| Formula | Case | Functional | Remark | Shift of the electron barrier (doped less clean) [eV] |
|---|---|---|---|---|
| NiSi2(110) contact to Si(110) with aluminum substituted for silicon at the interface | at a coverage of 0.8 × 10¹⁴ atoms cm⁻² | r2SCAN meta-GGA | an idealized interface; this method failed its lab check | -0.01 |
| interfacial boron impurity on germanium lattice sites, NiGe(010) on Ge(001) | at a coverage of 1.55 × 10¹⁴ atoms cm⁻² | r2SCAN meta-GGA | the Fermi level reaches a band edge; an idealized interface; this method failed its lab check | 0.04 |
| interfacial indium impurity on silicon lattice sites, ScSi(010) on Si(001) | at a coverage of 1.69 × 10¹⁴ atoms cm⁻² | HSE06 hybrid DFT | a nearly equal site gives another shift; the Fermi level reaches a band edge; a lone dopant may differ; an idealized interface; the same calculation in r2SCAN failed its lab check | 0.10 |
| interstitial hydrogen segregated at the Ti5Si3(0001)/Si0.5Ge0.5(111) interface | at a coverage of 1.88 × 10¹⁴ atoms cm⁻² | HSE06 hybrid DFT | an idealized interface; the same calculation in r2SCAN failed its lab check | -0.06 |
| interfacial boron impurity on silicon lattice sites, IrSi(001) on Si(111) | at a coverage of 1.3 × 10¹⁴ atoms cm⁻² | HSE06 hybrid DFT | another sort of site lies lower; the Fermi level reaches a band edge; an idealized interface; the same calculation in r2SCAN failed its lab check | 0.27 |
| Al(001)/Ge(001) interface with Sb on the Ge site | at a coverage of 1.55 × 10¹⁴ atoms cm⁻² | HSE06 hybrid DFT | an idealized interface; the same calculation in r2SCAN failed its lab check | -0.03 |
| interstitial Cu at the sevenfold CoSi2(001)/Si(001) interface | at a coverage of 1.69 × 10¹⁴ atoms cm⁻² | HSE06 hybrid DFT | another sort of site lies lower; a lone dopant may differ; an idealized interface; the same calculation in r2SCAN failed its lab check | -0.01 |
| Y dopant on the interfacial Ni site of the NiSi(100)/Si(111) contact | at a coverage of 1.3 × 10¹⁴ atoms cm⁻² | HSE06 hybrid DFT | another sort of site lies lower; a lone dopant may differ; an idealized interface; the same calculation in r2SCAN failed its lab check | -0.09 |
| interfacial O interstitial in the C49-TiSi2(021)/Si(110) contact | at a coverage of 1.19 × 10¹⁴ atoms cm⁻² | HSE06 hybrid DFT | another sort of site lies lower; an idealized interface; the same calculation in r2SCAN failed its lab check | -0.04 |
| Zn in place of Ga at the interface of ZrB2(0001) on GaN(0001) | 2.85×10¹⁴ per cm² | HSE06 hybrid DFT | a lone dopant may differ; an idealized interface; the same calculation in r2SCAN failed its lab check on Si and Ge | 0.09 |
| CoSi(001) contact to Si(001) with boron substituted for silicon at the interface | at a coverage of 1.35 × 10¹⁴ atoms cm⁻² | HSE06 hybrid DFT | an idealized interface; the same calculation in r2SCAN failed its lab check | 0.24 |
| Zr dopant on the interfacial Ni site of the NiGe(010)/Ge(001) contact | at a coverage of 1.55 × 10¹⁴ atoms cm⁻² | r2SCAN meta-GGA | another sort of site lies lower; the Fermi level reaches a band edge; a lone dopant may differ; an idealized interface; this method failed its lab check | 0.01 |
| N-doped CoSi2/Si(001) interface, 7-fold model (N on Si site) | at a coverage of 0.84 × 10¹⁴ atoms cm⁻² | r2SCAN meta-GGA | another sort of site lies lower; an idealized interface; this method failed its lab check | -0.02 |
| CoSi2(110) contact to Si(110) with antimony substituted for silicon at the interface | at a coverage of 1.59 × 10¹⁴ atoms cm⁻² | HSE06 hybrid DFT | an idealized interface; the same calculation in r2SCAN failed its lab check | -0.16 |
| interstitial O at the type-B CoSi2(111)/Si(111) interface | at a coverage of 0.65 × 10¹⁴ atoms cm⁻² | r2SCAN meta-GGA | an idealized interface; this method failed its lab check | 0.00 |
| N_C substitutional defect at the Ti3SiC2(0001)//4H-SiC(0001) interface | at a coverage of 3.05 × 10¹⁴ atoms cm⁻² | HSE06 hybrid DFT | an idealized interface; the same calculation in r2SCAN failed its lab check on Si and Ge | -0.16 |
| substitutional Y on the Ti site at the C49-TiSi2(021)/Si(110) interface | at a coverage of 1.19 × 10¹⁴ atoms cm⁻² | HSE06 hybrid DFT | an idealized interface; the same calculation in r2SCAN failed its lab check | -0.03 |
| Ga in place of Si at the interface of C54-TiSi2(311) on Si(111) | 0.43×10¹⁴ per cm² | r2SCAN meta-GGA | an idealized interface; this method failed its lab check | 0.05 |
| B_Si at the TiN(111)/4H-SiC(0001) interface | at a coverage of 0.76 × 10¹⁴ atoms cm⁻² | r2SCAN meta-GGA | the Fermi level reaches a band edge; an idealized interface; this method failed its lab check on Si and Ge | 0.27 |
| interfacial phosphorus impurity on silicon lattice sites, IrSi(001) on Si(111) | at a coverage of 1.3 × 10¹⁴ atoms cm⁻² | r2SCAN meta-GGA | an idealized interface; this method failed its lab check | -0.49 |
| NiSi0.5Ge0.5(010)/Si0.5Ge0.5(001) interface with Sb substituted for Ge or Si | at a coverage of 0.81 × 10¹⁴ atoms cm⁻² | r2SCAN meta-GGA | an idealized interface; this method failed its lab check | -0.09 |
| Pt2Si(001) contact to Si(001) with aluminum substituted for silicon at the interface | at a coverage of 0.84 × 10¹⁴ atoms cm⁻² | r2SCAN meta-GGA | an idealized interface; this method failed its lab check | 0.09 |
| interfacial germanium impurity on silicon lattice sites, NiSi(100) on Si(111) | at a coverage of 1.3 × 10¹⁴ atoms cm⁻² | r2SCAN meta-GGA | an idealized interface; this method failed its lab check | -0.01 |
| interstitial hydrogen segregated at the NiSi0.5Ge0.5(010)/Si0.5Ge0.5(001) interface | at a coverage of 1.62 × 10¹⁴ atoms cm⁻² | r2SCAN meta-GGA | another sort of site lies lower; a nearly equal site gives another shift; the Fermi level reaches a band edge; an idealized interface; this method failed its lab check | 0.03 |